An O atom (bonded to 2 In and 1 Ga; 3.16 Å from the defect) at interstitial H (charge -1; as a hydroxyl; nearest metals Zn at 2.3 Å, In at 2.5 Å, In at 2.6 Å, In at 3.0 Å and Ga at 3.5 Å) in a-InGaZnO$_{4}$ at a low density of 5.53 g/cm³ was studied in LAK on r²SCAN geometries (remark: such values missed their lab check; a learned potential made the glass; metals trap two of the electrons, and in HSE06 such forms are almost never as stable as charge +1; includes a lasting rearrangement of the glass), where its C_Q (e²qQ/h) of ¹⁷O equals 3.94 MHz.